Computed values

Ba2GeSe4 (P2_1/m)
functional: WC
remark: doubtful: it includes the strain energy of another functional's geometry
enthalpy of formation: -1.4 eV per atom

Mn2IrRu2PtAl2 (P-4m2)
functional: SevenNet-0 (machine-learned potential)
enthalpy of formation: -0.6 eV per atom

Ag2LiSbTe4 (I-42m)
functional: WC
remark: doubtful: it includes the strain energy of another functional's geometry
enthalpy of formation: -0.1 eV per atom

ZrGe2Si3N8 (Pm)
functional: MACE-MPA-0 (machine-learned potential)
enthalpy of formation: -0.7 eV per atom

In2Ga3AlAs6 (P1)
functional: DFT (PBEsol)
enthalpy of formation: -0.3 eV per atom

MnCo4Fe4 (I4/mmm)
functional: hybrid DFT (HSE06)
remark: doubtful
enthalpy of formation: 0.0 eV per atom

Ta2TiSi2C5 (P3m1), P3m1 atomic arrangement with 10% mixed pairs
functional: PET-OMAD-S (machine-learned potential)
enthalpy of formation: 0.0 eV per atom

tantalum trialuminide (Fm-3m)
functional: MACE-MPA-0 (machine-learned potential)
enthalpy of formation: 0.3 eV per atom
experiment: TaAl3 (I4/mmm): formation enthalpy -26.1 kcal/mol, or -0.283 eV/atom (298 K)

CrPt9Au2 (P4/mmm)
functional: hybrid DFT (HSE06)
remark: doubtful: it includes the strain energy of another functional's geometry
enthalpy of formation: -0.1 eV per atom

Nb3SnS6 (P6322)
functional: hybrid DFT (HSE06)
remark: doubtful: it includes the strain energy of another functional's geometry
enthalpy of formation: -1.2 eV per atom

Ta3Fe5 (Cmmm)
functional: PET-OMat-S (machine-learned potential)
enthalpy of formation: -0.1 eV per atom

Sc3CP (Cmcm)
functional: optB88-vdW
remark: doubtful: it includes the strain energy of another functional's geometry
enthalpy of formation: -1.1 eV per atom

KAgZn2F6 (P4/mmm)
functional: SG4
remark: doubtful: it includes the strain energy of another functional's geometry
enthalpy of formation: -2.0 eV per atom

Sn2PtS6 (P-3m1)
functional: MACE-MPA-0 (machine-learned potential)
remark: doubtful: it includes the strain energy of another functional's geometry
enthalpy of formation: -0.4 eV per atom

Na2Se5 (C2/m)
functional: r2SCAN+D3(BJ)
enthalpy of formation: -0.6 eV per atom

Hf2MoSe3Te3 (P3m1)
functional: DFT (r2SCAN)
remark: doubtful: it includes the strain energy of another functional's geometry
enthalpy of formation: -1.0 eV per atom